Task: estimate the r2SCAN result for magnesium germanium arsenide (#122).
Answer: average electron effective mass 0.10 m0

Task: estimate the PBE result for ZnCdHg2S4 (#6) (SL with (m, n) = (1, 1)).
Answer: average electron effective mass 0.07 m0

Q: What does PBEsol give for BaPbTi2O6 (Pmc21) (2 + 2 superlattice)?
A: The average electron effective mass is 0.74 m0.

Task: estimate the GLLB-SC result for Cd3STeSe (#25) (SL with (m, n) = (1, 1)).
Answer: average electron effective mass 0.11 m0

Q: What does PBE give for HfTiSi2O8 (#65) (SL with (m, n) = (2, 2))?
A: The average electron effective mass is 0.83 m0.

Q: What does PBEsol give for LaYLuAlO6 (R3) (1 + 1 superlattice)?
A: The average electron effective mass is 0.54 m0.

Q: What does PBE give for NaAgTe (#129)?
A: The average electron effective mass is 0.08 m0.

Q: What does PBE give for MgCdZn2O4 (#6) (SL with (m, n) = (2, 2))?
A: The average electron effective mass is 0.17 m0.

Q: What does r2SCAN give for Al2Ga2PAs2Sb (Amm2) (1 + 1 superlattice)?
A: The average electron effective mass is 0.15 m0.

Task: estimate the vdW-DF-cx result for InBN2 (#156).
Answer: average electron effective mass 0.17 m0

Task: estimate the PBE result for Zn4SSe2Te (#121).
Answer: average electron effective mass 0.10 m0

Q: What does revPBE give for BaSrTi2O6 (P4/mmm) (1 + 1 superlattice)?
A: The average electron effective mass is 0.57 m0.

Q: What does PBEsol give for Ge2SnSiO8 (#1) (SL with (m, n) = (1, 1))?
A: The average electron effective mass is 0.52 m0.

Q: What does PBE give for CuTaO3 (#167)?
A: The average electron effective mass is 0.58 m0.

Task: estimate the RPBE result for HgPbMg2Se4 (#156) (SL with (m, n) = (1, 1)).
Answer: average electron effective mass 0.15 m0

Q: What does r2SCAN give for HCaOCl (#186)?
A: The average electron effective mass is 0.42 m0.